Task: estimate the r2SCAN+rVV10 result for tetrakis(dimethylamido)zirconium adsorbed on a full inhibitor layer of (dimethylamino)trimethylsilane (bound by SiMe3(NMe2) → SiC5H14N* + ½ H2; 2.0 per nm²) on bare W(110) (1.48 nm² cell).
Answer: shortest Zr–H distance between the molecule and an inhibitor (Zr in the molecule, H in the inhibitor) 3.25 Å, Zr height of the precursor above the pristine layer's top heavy atom 2.4 Å and net QTAIM (Bader) charge of the adsorbed species 0.00 e